DFT results

We ran r2SCAN+rVV10 on the RuO$_2$/o-Hf$_{0.5}$Zr$_{0.5}$O$_2$/RuO$_2$ stack in short circuit ((001)-oriented Pca2_1 film, O-terminated (100) electrodes) (8 cation planes thick, ordered alloy, rutile RuO2 strained to fit the film, abrupt single-domain model, polarization counted from cubic fluorite, with 1/2 H added for each outermost cation at its top interface, polarized toward the top interface, planes counted from the interface that the polarization points away from) (remark: not checked against measurements; an electrode reconstructed) and found that its average Bader charge of the cations in cation plane 7 is 2.67 e and its average Bader charge of the cations in cation plane 8 is 2.62 e. When a shorted metal-ferroelectric-metal structure of Pca2_1 HfO$_2$(001) with Mo(110) as top and bottom electrodes (8 cation planes thick, bcc Mo strained to fit the film, abrupt single-domain model, polarization counted from cubic fluorite, with 1/2 O added and 1/2 H added for each outermost cation at its top interface, polarized away from the top interface, planes counted from the interface that the polarization points away from) is calculated with r2SCAN+rVV10 (remark: not checked against measurements), the average Bader charge of the cations in cation plane 7 is 2.65 e and the average Bader charge of the cations in cation plane 8 is 2.30 e. When a wurtzite Al$_{0.67}$Sc$_{0.33}$N(0001) film sandwiched between two Mo(110) electrodes under short-circuit boundary conditions (8 cation planes thick, ordered alloy with zigzag chains of the rarer cation, bcc Mo strained to fit the film, single domain, with Y in place of all the outermost cations at its top interface, polarized away from the top interface, planes counted from the interface that the polarization points away from) is calculated with r2SCAN+rVV10 (remark: not checked against measurements), the average Bader charge of the cations in cation plane 7 is 2.22 e and the average Bader charge of the cations in cation plane 8 is 2.01 e. When the TiN/o-ZrO$_2$/TiN stack in short circuit ((001)-oriented Pca2_1 film, Ti-terminated (111) electrodes) (8 cation planes thick, rock-salt TiN strained to fit the film, abrupt single-domain model, polarization counted from cubic fluorite, with 1/2 O removed and 1/2 N added for each outermost cation at its top interface, polarized toward the top interface, planes counted from the interface that the polarization points away from) is calculated with r2SCAN+rVV10 (remark: not checked against measurements), the average Bader charge of the cations in cation plane 7 is 2.64 e and the average Bader charge of the cations in cation plane 8 is 1.98 e.